Cu<sub>3</sub>Al<sub>5</sub> (space group C2/m)
functional: optB86b-vdW
calculated band gap E<sub>g</sub>: 0.0 eV